Calculated properties

At the PBEsol + transition-state theory with r2SCAN vibrations level, Si vacancy in TiSi2 (Cmcm) (remark: the same calculation in r2SCAN missed its lab check on diffusion in compounds) shows a log10(D_defect,a / cm² s⁻¹) at 300 °C of -7.7. According to PBEsol + transition-state theory with r2SCAN vibrations, the Sc adatom on the mixed Al–Sc termination of L1_2-type Al3Sc(211) (ideal surface with the energetically preferred termination) (remark: the same calculation in r2SCAN missed its lab check on pure metals' adatoms) has a log₁₀(D∥ / cm² s⁻¹) of the defect at 300 °C, parallel to [01-1] of -4.1, a lg(δD) for surface mass transport parallel to [01-1], δD in cm³/s, T = 100 °C, stoichiometric crystal of -31.3, a lg(δD) for surface mass transport parallel to [01-1], δD in cm³/s, T = 300 °C, stoichiometric crystal of -23.9 and a lg(δD) for surface mass transport parallel to [01-1], δD in cm³/s, T = 400 °C, stoichiometric crystal of -21.9. According to RPBE + transition-state theory with r2SCAN vibrations, Hf vacancy in Hf2Si (I4/mcm) (remark: the same calculation in r2SCAN missed its lab check on diffusion in compounds) has a log₁₀ of the defect's own diffusivity parallel to c (cm²/s, not multiplied by defect concentration) at 300 °C of -17.2. At the RPBE + transition-state theory with r2SCAN vibrations level, the Al adatom on Al/Cu-terminated C2/m CuAl(100) (ideal cut, lowest-energy termination, cell with β = 125°) (remark: the same calculation in r2SCAN missed its lab check on pure metals' adatoms; a lower path may exist; this ideal face wouldn't be stable in equilibrium) shows a log10 of the in-plane defect diffusivity perpendicular to [0-10] in cm²/s at 300 °C of -9.0, a log10 of the surface mass-transport diffusivity δD (cm³/s) at 100 °C across [0-10], stoichiometric crystal of -25.8, a log10 of the surface mass-transport diffusivity δD (cm³/s) at 300 °C across [0-10], stoichiometric crystal of -19.8 and a log10 of the surface mass-transport diffusivity δD (cm³/s) at 400 °C across [0-10], stoichiometric crystal of -18.2. At the PBEsol + transition-state theory with r2SCAN vibrations level, a missing cobalt atom (v_Co) in CoSi (cobalt monosilicide) (P2_13) (remark: the same calculation in r2SCAN missed its lab check on diffusion in compounds) shows a log10 Dd (Dd in cm²/s, diffusivity of the defect itself, T = 300 °C) of -29.8. According to r2SCAN + transition-state theory with r2SCAN vibrations, the Si adatom on Si-terminated fluorite CoSi2(311) (ideal surface with the energetically preferred termination) (remark: this method missed its lab check on pure metals' adatoms; the vibrations may not be converged with the k-points; this ideal face wouldn't be stable in equilibrium) has a log10 of the in-plane defect diffusivity perpendicular to [0-11] in cm²/s at 300 °C of -9.2. At the r2SCAN + transition-state theory with r2SCAN vibrations level, an adsorbed Pt atom on I4/mmm Pt2Si(101) with Pt termination (ideal surface with the energetically preferred termination) (remark: this method missed its lab check on pure metals' adatoms; this ideal face wouldn't be stable in equilibrium) shows a log10 of the in-plane defect diffusivity perpendicular to [010] in cm²/s at 300 °C of -8.2, a log10 of the surface mass-transport diffusivity δD (cm³/s) at 100 °C across [010], stoichiometric crystal of -37.0, a log10 of the surface mass-transport diffusivity δD (cm³/s) at 300 °C across [010], stoichiometric crystal of -27.4 and a log10 of the surface mass-transport diffusivity δD (cm³/s) at 400 °C across [010], stoichiometric crystal of -24.7. At the r2SCAN + transition-state theory with r2SCAN vibrations level, nickel-on-silicon-site plus silicon monovacancy pair in Ni2Si (dinickel silicide) (Pnma) (remark: this method missed its lab check on diffusion in compounds; a lower path may exist; uses lower magnetic states in which it wasn't relaxed) shows a log₁₀ of the defect's own diffusivity parallel to c (cm²/s, not multiplied by defect concentration) at 300 °C of -22.0. At the RPBE + transition-state theory with r2SCAN vibrations level, the Si vacancy on Si-terminated fluorite NiSi2(311) (ideal surface with the energetically preferred termination) (remark: the same calculation in r2SCAN missed its lab check on pure metals' adatoms; a lower form of the defect may exist; this ideal face wouldn't be stable in equilibrium) shows a log₁₀(D∥ / cm² s⁻¹) of the defect at 300 °C, parallel to [0-11] of -7.9. At the PBEsol + transition-state theory with r2SCAN vibrations level, the Al vacancy on Al/Mo-terminated A15 Mo3Al(100) (ideal surface with the energetically preferred termination) (remark: the same calculation in r2SCAN missed its lab check on pure metals' adatoms; a lower path may exist; this ideal face wouldn't be stable in equilibrium) shows a log₁₀ defect diffusivity (cm²/s) at 300 °C along the slower of two perpendicular in-plane axes of -32.2, a log₁₀[δs Ds/(cm³ s⁻¹)] for surface mass transport at T = 100 °C along the slower of two perpendicular surface axes, stoichiometric bulk composition of -89.3, a log₁₀[δs Ds/(cm³ s⁻¹)] for surface mass transport at T = 300 °C along the slower of two perpendicular surface axes, stoichiometric bulk composition of -60.7 and a log₁₀[δs Ds/(cm³ s⁻¹)] for surface mass transport at T = 400 °C along the slower of two perpendicular surface axes, stoichiometric bulk composition of -52.8. At the RPBE + transition-state theory with r2SCAN vibrations level, the Si vacancy on Mo/Si-terminated A15 Mo3Si(211) (ideal surface with the energetically preferred termination) (remark: the same calculation in r2SCAN missed its lab check on pure metals' adatoms; a lower path may exist; this ideal face wouldn't be stable in equilibrium) shows a log10 of the in-plane defect diffusivity perpendicular to [01-1] in cm²/s at 300 °C of -18.1, a log10 of the surface mass-transport diffusivity δD (cm³/s) at 100 °C across [01-1], stoichiometric crystal of -64.0, a log10 of the surface mass-transport diffusivity δD (cm³/s) at 300 °C across [01-1], stoichiometric crystal of -44.7 and a log10 of the surface mass-transport diffusivity δD (cm³/s) at 400 °C across [01-1], stoichiometric crystal of -39.4. According to r2SCAN + transition-state theory with r2SCAN vibrations, a missing aluminum atom (v_Al) in Al3Pt2 (P-3m1) (remark: this method missed its lab check on diffusion in compounds) has a log10 of the defect diffusivity in the basal plane in cm²/s at 300 °C of -11.9.